First-principles data

* Sc₃Al₂Ge₄ (C2/m): r²SCAN mean Bader basin volume V_Bader of Sc 11.8 Å3, mean Bader basin volume V_Bader of Al 9.5 Å3, mean Bader basin volume V_Bader of Ge 28.8 Å3